amorphous-phase Si4O5N2, reaction Si-O + HBr → Si-Br + H-O of one molecule with one Si-O bond, lowest identified by screening such bonds by r²SCAN+rVV10 (remark: this method missed its lab check on reaction energies; a learned potential made the glass) → energy change on reaction, starting from the free gas and the gas-free glass (negative when favoured) -0.47 eV
the reaction CH2NCH2* → CH2NCH* + H* on Al-terminated Ni2Al3(10-11) by optB88-vdW//rev-vdW-DF2 (remark: not checked against measurements) → ΔrE for separately adsorbed species 0.04 eV
Al(CH3)–Br bond-breaking step Al(CH3)Br* → Al(CH3)* + Br* on Al-terminated D023-ZrAl3(110) by r²SCAN+rVV10//rev-vdW-DF2 (remark: this method puts whole depositions too far uphill) → ΔrE for separately adsorbed species -0.16 eV
reaction Al(N(CH3)2)(dmap)* → Al(N(CH3)2)* + dmap* on Al-terminated NiAl(100), dmap: 1-dimethylamino-2-propoxide by rev-vdW-DF2 (remark: this method puts whole depositions too far uphill) → ΔrE for separately adsorbed species 0.01 eV
Si(110) with every top Si atom bearing a single H, etch step (*Si)(*SiH)Si(OH)2 + OH(g) → Si-O-Si, with the radical bridging the two atoms whose bond has parted (OH• breaking the Si-Si chain bond; once the site has reacted with 1 H2O), A = 1.25 nm² per surface cell by RPBE//r²SCAN+rVV10 (remark: not checked against measurements) → ΔE from the separated reactants to the product -1.83 eV
amorphous-phase Ta2O5, reaction Ta-O + H2S → Ta-SH + H-O of one molecule with one Ta-O bond, one bond selected for low ETS, r = 1.84 Å, CN(attacked Ta) = 6 O, CN(leaving O) = 2 Ta, θ(Ta–O–Ta) = 141° by PBE0-D3(BJ) on r²SCAN+rVV10 geometries (remark: the same calculation in r2SCAN+rVV10 missed its lab check on reaction energies; a learned potential made the glass; other bonds change too; the search is unsure in glasses with a metal; the attacked bond doesn't fully break) → energy change on reaction, starting from the free gas and the gas-free glass (negative when favoured) 0.45 eV
step from cyclo[CH2CHCHCH2CHCHCHCH]* and O* (initial state) to cyclo[CH2CHCHCHCHCHCHCH]* and OH* (final state) on the Rh(100) facet by rev-vdW-DF2 (remark: not checked against measurements) → ΔrE for separately adsorbed species -0.51 eV
otherwise clean Si0.5Ge0.5(001)(2×1) of an unrelaxed epilayer lattice-locked to silicon, −2.0% biaxial strain, reaction SnH2* → SnH* + H* (decomposition of an adsorbed fragment; the group's H moves to a surface Si atom that is two bonds from its site) bridging the two atoms of one dimer (Si and Si), lateral cell area of 2.36 nm² by RPBE//r²SCAN+rVV10 (remark: not checked against measurements; one random arrangement of the alloy) → reaction energy (negative = exothermic) -0.67 eV
β-Si3N4(0001) (NH2: 6.0/nm², NH: 6.0/nm²), reaction N-Zr(NMe2)3* + NH3 + NH3 → N-Zr(NH2)(NMe2)2* + HNMe2 + NH3 (co-reactant's ligand exchange; following N-H* + Zr(NMe2)4 → N-Zr(NMe2)3* + HNMe2; the grafted Zr is bonded to one NH and one NH2 of the surface), lateral cell size 1.50 nm² by r²SCAN+rVV10 (remark: not checked against measurements) → E(separated products) − E(separated reactants) 0.27 eV, energy of the separated products relative to the separated reactants for the best site identified -0.02 eV, net energy change for adsorption plus surface reaction, starting from separated reactants and excluding product desorption -0.75 eV, desorption energy of both gaseous products 1.03 eV
amorphous InGaZnO4, reaction Zn-O + H2S → Zn-SH + H-O of one molecule with one Zn-O bond, lowest found in a search over such bonds by r²SCAN on r²SCAN+rVV10 geometries (remark: the same calculation in r2SCAN+rVV10 missed its lab check on reaction energies; a learned potential made the glass; the search is unsure in glasses with a metal; the attacked bond doesn't fully break) → energy change on reaction, starting from the free gas and the gas-free glass (negative when favoured) 0.16 eV
the reaction HCHO* → HCO* + H* on Ru(0001) precovered with 1.3 dmbd per nm², 1.59 nm² cell, dmbd: 2,3-dimethylbutadiene by rev-vdW-DF2 (remark: not checked against measurements; an adsorbed state may be short-lived) → ΔrE for separately adsorbed species -0.30 eV
clean InAs(110) slab, etch step *AsH2 + *AsH → *As + AsH3(g) (AsH3 forming from AsH2 and a neighbouring AsH; once the site has reacted with 3 HBr), A = 1.57 nm² per surface cell by ωB97M-V//r²SCAN+rVV10 (remark: not checked against measurements; the initial surface may have a lower form) → reaction energy including product desorption 0.81 eV, reaction energy with the adsorbed products as the final state 0.90 eV
sp²-bonded amorphous BN, reaction B-N + H2S → B-SH + H-N of one molecule with one B-N bond, avg. over 3 typical bond sites by r²SCAN+rVV10 (remark: this method missed its lab check on reaction energies; the glass is a bond-switching model; at some sites the attacked bond doesn't fully break) → energy change on reaction, starting from the free gas and the gas-free glass (negative when favoured) 0.67 eV
hydroxylated rutile-SnO2(110) carrying 4.7 terminal OH nm⁻² and 4.7 bridging OH nm⁻², reaction O-H* + O-Sn(OMe)3* → (O)2Sn(OMe)2* + MeOH (later ligand exchange; following O-H* + Sn(OMe)4 → O-Sn(OMe)3* + MeOH; the grafted Sn is bonded to one O and one OH of the surface), lateral cell area of 1.29 nm² by HSE06-D3(BJ)//r²SCAN+rVV10 (remark: not checked against measurements; sensitive to the slab's thickness; the starting surface has a lower form) → ΔE_rxn (separated products) 0.91 eV, ΔEr at the best site identified, products at infinite separation 0.93 eV, ΔE(ads. products), pre-desorption reaction energy 0.17 eV, energy needed to release the adsorbed product into the gas phase 0.74 eV
bare amorphous Al2O3, ligand transfer O* + SF4 → O-SF3* + F*, which hands F to a top Al atom (originally bonded to 3 O), 1.11 nm² cell by ωB97M-V//r²SCAN+rVV10 (remark: not checked against measurements; one patch of a glass that a learned potential made) → ΔE from the separated reactants to the product -2.24 eV
*CH3N(CH2)CH3 → *CH3N(CH)CH3 + *H on the Al/Ru-terminated RuAl(110) facet by RPBE//rev-vdW-DF2 (remark: not checked against measurements) → ΔrE for separately adsorbed species -0.29 eV